Computed values

* Ga2HgSe2Te2 (C2), Sb-for-Te substitution (Sb_Te), 1-in-10 replacement: r2SCAN meta-GGA net spin magnetic moment per cell 1 μ_B, largest single-site spin moment (m_max) 0.316 μ_B
* Mg2O7Zn5 (Immm), Cu-for-Zn substitution (Cu_Zn) (site 2 of 3), dopant: Cu, 10%: r²SCAN+rVV10 net spin magnetic moment per cell 1 μ_B, largest single-site spin moment (m_max) 0.660 μ_B
* BaNiO3 (P63mc), Cr substituting for Ni, 1 in 6: r2SCAN meta-GGA net spin magnetic moment per cell 2 μ_B, largest single-site spin moment (m_max) 1.748 μ_B
* Cl6K2S (Fm-3m), neutral Cl-on-S antisite (Cl_S), 36-atom supercell: DFT (PBEsol) (remark: doubtful: the moment doesn't fit the electron count, so bands are partly filled on this k-mesh) net spin magnetic moment per cell 0.748 μ_B, largest single-site spin moment (m_max) 0.212 μ_B
* Al2O6SnZn (R3), neutral Al vacancy defect (Vac_Al) (site 1 of 2), 40-atom supercell: PBEsol+D3(BJ) net spin magnetic moment per cell 2.998 μ_B, largest single-site spin moment (m_max) 0.268 μ_B
* CdSc2Se4 (I41/amd), Ti-for-Sc substitution (Ti_Sc), 1-in-8 replacement: HSE06 hybrid DFT (remark: doubtful) net spin magnetic moment per cell 1 μ_B
* Al2Fe3Si3 (P-1), S-for-Si substitution (S_Si) (11-fold site), 1-in-12 replacement: DFT (PBEsol) net spin magnetic moment per cell 2 μ_B, largest single-site spin moment (m_max) 0.427 μ_B
* vacancy-ordered double perovskite Cl6Rb2Zr, neutral Cl interstitial (Cl_i), 36-atom supercell: r²SCAN+D3(BJ) net spin magnetic moment per cell 1 μ_B, largest single-site spin moment (m_max) 0.390 μ_B
* FFeO3Se (P21/c), N-for-O substitution (N_O) (site 1 of 3), 1-in-24 replacement: DFT (PBEsol) (remark: not the ground state) net spin magnetic moment per cell 39 μ_B, largest single-site spin moment (m_max) 3.887 μ_B
* epsilon-FeSi (P213), W-for-Fe substitution (W_Fe), 1-in-16 replacement: DFT (PBEsol) (remark: doubtful: the moment doesn't fit the electron count, so bands are partly filled on this k-mesh) net spin magnetic moment per cell 3.611 μ_B, largest single-site spin moment (m_max) 0.554 μ_B
* wolframite-type NbO4Sc, Er-for-Nb substitution (Er_Nb), 1-in-4 replacement: DD-RSH-CAM net spin magnetic moment per cell 5 μ_B, largest single-site spin moment (m_max) 3.915 μ_B
* WMo2Se2Te4 (P-6m2), neutral H interstitial, 36-atom cell: OFR2 (remark: doubtful) net spin magnetic moment per cell 0.250 μ_B, largest single-site spin moment (m_max) 0.089 μ_B
* CdS7Zn6 (R3m), neutral H interstitial (H_i), 42-atom supercell: N12 (remark: doubtful: the moment doesn't fit the electron count, so bands are partly filled on this k-mesh) net spin magnetic moment per cell 0.836 μ_B, largest single-site spin moment (m_max) 0.148 μ_B
* CuMnSe2Tl (I-4m2), neutral Mn-on-Cu antisite (Mn_Cu), 25-atom supercell: r²SCAN+rVV10 (remark: not the ground state) net spin magnetic moment per cell 29 μ_B, largest single-site spin moment (m_max) 4.307 μ_B
* palmierite-type O8Sr3V2, Sn-for-vanadium substitution (Sn_V), dopant: Sn, 12.5%: TASK net spin magnetic moment per cell 1 μ_B
* LiInI4O12, Ge substituting for I (site 2 of 2) in a sheet, 1 in 8: PBEsol+U net spin magnetic moment per cell 1 μ_B, largest single-site spin moment (m_max) 0.391 μ_B
* wurtzite AlN (P63mc), Ag-for-Al substitution (Ag_Al), 1-in-36 replacement: DFT (PBEsol) net spin magnetic moment per cell 2 μ_B, largest single-site spin moment (m_max) 0.400 μ_B
* Li2PbGeCl6 (R3), neutral Ge-on-Cl antisite (site 2 of 2), 40-atom cell: r2SCAN meta-GGA net spin magnetic moment per cell 1 μ_B, largest single-site spin moment (m_max) 0.288 μ_B
* MgV2O6 (C2/m), H substituting for O (2-fold site), 1 in 36: DFT (PBEsol) net spin magnetic moment per cell 1 μ_B, largest single-site spin moment (m_max) 0.610 μ_B
* rhombohedral GaLaO3 (R-3c), Sr-for-La substitution (Sr_La), 1-in-8 replacement: r²SCAN+D4 (remark: doubtful) net spin magnetic moment per cell 0.335 μ_B, largest single-site spin moment (m_max) 0.024 μ_B
* stannite Cu2CdSiTe4 (I-42m), Ti substituting for Cu, 1 in 8: DFT (PBEsol) (remark: doubtful: the moment doesn't fit the electron count, so bands are partly filled on this k-mesh) net spin magnetic moment per cell 1.518 μ_B, largest single-site spin moment (m_max) 1.151 μ_B
* C2CsCu (P42/mmc), P-for-C substitution (P_C), 1-in-16 replacement: AM05 net spin magnetic moment per cell 1 μ_B, largest single-site spin moment (m_max) 0.415 μ_B
* Cl3CuRb (C2/c), neutral H interstitial (H_i), 40-atom supercell: DFT (PBEsol) net spin magnetic moment per cell 7 μ_B, largest single-site spin moment (m_max) 0.501 μ_B
* ordered K0.5Na0.5MgP (P4mm), Te-for-P substitution (Te_P) (site 2 of 2), 1-in-8 replacement: r2SCAN meta-GGA (remark: doubtful: the moment doesn't fit the electron count, so bands are partly filled on this k-mesh) net spin magnetic moment per cell 0.852 μ_B, largest single-site spin moment (m_max) 0.062 μ_B
* ordered Sc0.5Ga0.25Al0.25N (Pm), Cd-for-Ga substitution (Cd_Ga), 1-in-4 replacement: r²SCAN+rVV10 net spin magnetic moment per cell 1 μ_B, largest single-site spin moment (m_max) 0.501 μ_B
* Br3CaK (R-3), neutral Ca vacancy defect (Vac_Ca), 30-atom supercell: r2SCAN meta-GGA net spin magnetic moment per cell 1.999 μ_B, largest single-site spin moment (m_max) 0.246 μ_B
* Al4Ga4N7P (Cm), neutral Ga vacancy defect (Vac_Ga) (site 2 of 4), 32-atom supercell: r²SCAN+D3(BJ)-ATM (remark: doubtful: the moment doesn't fit the electron count, so bands are partly filled on this k-mesh) net spin magnetic moment per cell 2 μ_B, largest single-site spin moment (m_max) 0.518 μ_B
* Cl4Cs2O2U (C2/m), N-for-O substitution (N_O), dopant: N, 25%: PBEsol+U+D4 net spin magnetic moment per cell 1 μ_B
* Mn3Nb6O11 (P-3m1), neutral Nb vacancy defect (Vac_Nb), 40-atom supercell: DFT (PBEsol) (remark: not the ground state) net spin magnetic moment per cell 28.99 μ_B, largest single-site spin moment (m_max) 4.198 μ_B
* HgMoO4 (C2/c), neutral Mo-on-Hg antisite (Mo_Hg), 24-atom supercell: r2SCAN meta-GGA (remark: doubtful: the moment doesn't fit the electron count, so bands are partly filled on this k-mesh) net spin magnetic moment per cell 2.634 μ_B, largest single-site spin moment (m_max) 2.265 μ_B
* Br6In2KY (R3), neutral Y-on-In antisite (Y_In) (site 2 of 2), 30-atom supercell: MS0 net spin magnetic moment per cell 2 μ_B, largest single-site spin moment (m_max) 0.589 μ_B
* scheelite LuO4V, Dy-for-Lu substitution (Dy_Lu), 1-in-4 replacement: PBEsol+SOC net spin magnetic moment per cell 4.909 μ_B, largest single-site spin moment (m_max) 4.769 μ_B, maximum absolute local orbital moment 2.198 μ_B